Simulation summary

1. the reaction Pt(MeCp)(CH3)3(g) + 9 HCOOH(g) → Pt(s) + 18 CO(g) + 17 H2(g): CCSD(T) with measured sublimation enthalpies enthalpy of reaction at 298 K 12.29 eV